{"compound": "YC2", "space_group": "C2/m", "system": "neutral C vacancy (next to 2 C), 24-atom cell, Y-rich", "method": "DFT-r2SCAN", "E_form [eV]": 0.81}
{"compound": "TiPtTe4", "space_group": "P-3m1", "system": "neutral v_Ti center, 24-atom cell, from the pure elements", "method": "r2SCAN+D3(BJ)", "E_form [eV]": 3.47}
{"compound": "ZrTaSn2Se8", "space_group": "P2/m", "system": "neutral v_Se center (next to 2 Sn and 1 Ta), 36-atom cell, from the pure elements", "method": "r2SCAN+D3(BJ)", "E_form [eV]": 1.37}
{"compound": "In5Bi2Te", "space_group": "Fmm2", "system": "neutral Te vacancy, 32-atom cell, from the pure elements", "method": "r2SCAN+D3(BJ)", "E_form [eV]": 1.79}
{"compound": "Ga3Al5N7As", "space_group": "Cm", "system": "neutral Li interstitial, 32-atom cell, from the pure elements", "method": "DFT-HSE06", "remark": "doubtful: it includes the strain energy of another functional's geometry", "E_form [eV]": 1.95}
{"compound": "Hf2Ni9Al", "space_group": "P4/mmm", "system": "neutral v_Ni center (site 4 of 4), 48-atom cell, from the pure elements", "method": "AM05", "remark": "doubtful: it includes the strain energy of another functional's geometry", "E_form [eV]": 1.92}
{"compound": "MgZn2Se3", "space_group": "I-4m2", "system": "neutral v_Mg center, 30-atom cell, from the pure elements", "method": "DFT-r2SCAN", "E_form [eV]": 5.14}
{"compound": "Gd2SCl4", "space_group": "C2/c", "system": "neutral S_Cl center (next to 2 Gd), 28-atom cell, from the pure elements", "method": "PET-OMat-S (machine-learned potential)", "E_form [eV]": 2.49}
{"compound": "Nb14WFe", "space_group": "P4/mmm", "system": "neutral v_Nb center (site 5 of 5), 32-atom cell, from the pure elements", "method": "DFT-r2SCAN", "E_form [eV]": 2.47}
{"compound": "MgTa4Rh5", "space_group": "P4/mmm", "system": "neutral Rh_Mg center, 40-atom cell, from the pure elements", "method": "DFT-PBEsol", "E_form [eV]": 1.41}
{"compound": "MgPbSSe", "space_group": "P2/m", "system": "neutral Pb-on-S antisite, 32-atom cell, from the pure elements", "method": "DFT-HSE06", "remark": "doubtful: it includes the strain energy of another functional's geometry", "E_form [eV]": 3.71}
{"compound": "CuZnCr4S8", "space_group": "I-4m2", "system": "neutral S_Cr center, 28-atom cell, from the pure elements", "method": "DFT-PBEsol", "E_form [eV]": 2.82}
{"compound": "Zr2NiAl8", "space_group": "P4/mmm", "system": "neutral v_Al center (site 2 of 3), 33-atom cell, from the pure elements", "method": "DFT-PBEsol", "E_form [eV]": 1.32}
{"compound": "W2Al5", "space_group": "P4/mbm", "system": "neutral Al_W center, 42-atom cell, W-rich", "method": "DFT-r2SCAN", "remark": "doubtful", "E_form [eV]": 0.21}
{"compound": "HfSeTe", "space_group": "C2/m", "system": "neutral v_Te center, 36-atom cell, from the pure elements", "method": "rVV10", "E_form [eV]": 2.56}
{"compound": "Ca2YAg", "space_group": "P4mm", "system": "neutral v_Y center, 32-atom cell, from the pure elements", "method": "DFT-PBEsol", "E_form [eV]": 1.22}
{"compound": "ordered LaTe0.75S0.25", "space_group": "R-3m", "system": "neutral v_Te center (site 2 of 2), 32-atom cell, from the pure elements", "method": "DFT-r2SCAN", "E_form [eV]": 4.28}
{"compound": "ZrTi2GeO8", "space_group": "Cm", "system": "neutral Ti_i center, 36-atom cell, from the pure elements", "method": "DFT-r2SCAN", "E_form [eV]": 0.68}
{"compound": "LaCr2Si2C", "space_group": "P4/mmm", "system": "neutral O_i center, 24-atom cell, from the pure elements", "method": "AM05", "remark": "doubtful: it includes the strain energy of another functional's geometry", "E_form [eV]": -1.65}
{"compound": "CaPt5Sb", "space_group": "P-1", "system": "neutral Ca_Pt center (12-fold site), 42-atom cell, from the pure elements", "method": "vdW-DF-C09", "remark": "doubtful: it includes the strain energy of another functional's geometry", "E_form [eV]": -2.00}
{"compound": "Mg2Rh5NiB2", "space_group": "P4/mbm", "system": "neutral v_Ni center, 40-atom cell, from the pure elements", "method": "PET-OMat-S (machine-learned potential)", "E_form [eV]": 0.84}
{"compound": "B2 W0.5Mo0.5", "system": "neutral v_Mo center, 32-atom cell, W-rich", "method": "DFT-r2SCAN", "E_form [eV]": 3.61}
{"compound": "Sc2N", "space_group": "R-3m", "system": "neutral v_N center (site 2 of 2), 24-atom cell, N-rich", "method": "DFT-PBEsol", "E_form [eV]": 4.63}
{"compound": "Mg2Cd3Se3Te2", "space_group": "Cm", "system": "neutral Te_Se center (site 3 of 3), 30-atom cell, from the pure elements", "method": "DFT-HSE06", "remark": "doubtful: it includes the strain energy of another functional's geometry", "E_form [eV]": 0.48}